crystal; symmetry; case; functional; remark; electron effective mass [m_e]
Zn2CaRb2S4; C2/m, no. 12; -; PBEsol; -; 0.27
YLu3S3O4; Amm2; -; PBEsol; -; 0.31
SnTiHf2S8; C2/m, no. 12; free-standing 2D crystal, thickness 1 layer; rVV10; -; 0.39
Al2Ag2S3O; C2, no. 5; -; HSE06; -; 0.30
GaInSrO4; Imma, no. 74; -; SOGGA11; -; 0.37
ordered Ba2SiTe2.5S1.5; P1, no. 1; -; r2SCAN; -; 0.66
ZrSSe; Pmn21; sheet, 2 layers; r2SCAN+D3(BJ)-ATM; -; 0.71
ordered MoS1.25Se0.5Te0.25; Pm, no. 6; -; r2SCAN+D3(BJ)-ATM+SOC; doubtful; 0.69
Al3YN4; Pm-3m, no. 221; -; PBEsol; -; 0.33
ordered Hf1.25Zr0.75N2O; Imm2, no. 44; -; r2SCAN; doubtful; 0.36
AlIrF6; R-3, no. 148; -; r2SCAN; -; 3.56
Sc2Mg3SiO8; Cm, no. 8; -; PBEsol; -; 0.49
C3NH5Br; P-1, no. 2; free-standing 2D crystal, 2-layer; HSE06+D3; doubtful; 2.16
Zn2MgF6; P-31m, no. 162; -; r2SCAN+D4; -; 0.50
SnPb4SeTe4; R-3m, no. 166; -; PBEsol; doubtful; 0.12
Al4Ag3CuO8; R-3m, no. 166; -; r2SCAN+D4; -; 0.57
HfSeH2; R-3m, no. 166; free-standing 2D crystal, 2-layer; r2SCAN+D3(BJ); -; 0.72
Bi2CuCs5; R-3m, no. 166; -; r2SCAN+rVV10; -; 0.20
Mg2HgSe2Te; Cmc21; -; HSE06; doubtful; 0.17
ordered Mg0.5Zn0.5Ge2O5; C2, no. 5; -; r2SCAN; -; 0.30
Sr4PSbICl; P2/m, no. 10; -; PBEsol; -; 0.35
MoTe2; P-6m2; -; LDA; -; 0.48
PbMgAsO4F; C2/c; -; PBEsol; -; 1.00
Fr2Te3; Cmc2_1, no. 36; -; rMS-RPBEl; -; 0.41